[DFT (r2SCAN)] ScHf₃ [#44]: volume = 22.7 Å³/atom